HfPdAuIn [F-43m] was studied in r²SCAN, where its optical dielectric constant (real part, 633 nm) equals -1.9 and its imaginary dielectric function ε_2(633 nm) equals 12.
La3N5V [I4/mcm, tetragonal] was studied in r²SCAN, where its vanadium electric field gradient (V_zz) equals -2.79 ×10²¹ V/m², its V-site field-gradient asymmetry parameter equals 0.00, its V quadrupolar coupling magnitude equals 3.51 MHz and its highest ν_NQR(V) equals 0.751 MHz.
LiBiMnF6 [P-31c] was studied in r2SCAN+U, where its ab-plane effective electron mass equals 0.92 m_0 and its electron effective mass along c equals 1.0 m_0.
AlCr5 [Cmmm, orthorhombic] was studied in r²SCAN, where its optical dielectric constant (real part, 633 nm) equals 9.5 and its imaginary dielectric function ε_2(633 nm) equals 24.